Computed values

[r²SCAN] a-InGaZnO₄ (cooling rate 3 K/ps), O atom (bonded to 1 In and 2 Ga; 3.09 Å from the defect) at interstitial H (charge -1; as a hydroxyl; nearest metals Ga at 2.4 Å, Ga at 2.5 Å, Zn at 2.5 Å, Ga at 2.6 Å and In at 2.7 Å) (remark: not checked against measurements; a learned potential made the glass; metals trap two of the electrons, and in HSE06 such forms are almost never as stable as charge +1; includes a lasting rearrangement of the glass; without the cell's charged background, about 0.2 eV higher per unit of positive charge; with the core hole its sign may differ): O 1s binding energy shift without final-state effects, relative to the O average in the defect-free film = -0.35 eV, O 1s binding energy shift in the initial-state approximation, relative to the same atom without the defect = -0.10 eV